| compound | case | functional | remark | BE(Mo 3d5/2) relative to the Fermi edge with single-line experimental calibration [eV] | Mo 3d5/2 binding energy shift relative to the substrate peak [eV] |
|---|---|---|---|---|---|
| bare Mo(110) | surface Mo atom (bonded to 10 Mo, and to O of the adsorbate; 0.2 Å above the adsorbate-free surface's top heavy atom; one of 3 alike) beside intact adsorbed Hf(OMe)4, coverage 0.89 per nm² | RPBE ΔSCF on r2SCAN+rVV10 geometries | its lab check passed, but had no case like this | 227.95 | 0.05 |